Computed values

r2SCAN+D3(BJ) gives a neutral oxygen interstitial (Oᵢ) in TaNb₂WSe₈ (Pmm2) (24-atom cell) (remark: doubtful: the cells may differ in a second way, such as a distortion that only some of them made, so their differences needn't come from the stated change) a mean density of states in a window of roughly ±0.4 eV centred on E_F of 0.391 states/eV per atom. hybrid DFT (HSE06) predicts that Ge substituting for In in Ag3In (C2/m) (1 in 8) has a mean density of states in a window of roughly ±0.4 eV centred on E_F of 0.270 states/eV per atom.